{"compound": "gaseous Hf(OMe)4(PH3)", "system": "name: tetramethoxo(phosphine)hafnium", "method": "ωB97M-V//ωB97X-D3(BJ)", "remark": "the ion is at best metastable", "H 1s weight in the excess-electron MO of the relaxed anion [%]": 26, "Hf 5d weight in the excess-electron MO of the relaxed anion [%]": 24, "P 3p weight in the excess-electron MO of the relaxed anion [%]": 20, "Hf 6s weight in the excess-electron MO of the relaxed anion [%]": 6, "excess-electron MO fraction outside the free atoms' occupied AO shells (optimized anion) [%]": 17, "RMS radius of the excess-electron orbital in the relaxed anion [Å]": 2.5}
{"compound": "gaseous ZnEt2(AsH3)", "system": "name: (arsine)diethylzinc", "method": "ωB97M-V//ωB97X-D3(BJ)", "remark": "the ion is at best metastable", "H 1s weight in the excess-electron MO of the relaxed anion [%]": 38, "As 4p weight in the excess-electron MO of the relaxed anion [%]": 29, "C 2p weight in the excess-electron MO of the relaxed anion [%]": 7, "Zn 4s weight in the excess-electron MO of the relaxed anion [%]": 4, "excess-electron MO fraction outside the free atoms' occupied AO shells (optimized anion) [%]": 17, "RMS radius of the excess-electron orbital in the relaxed anion [Å]": 2.6}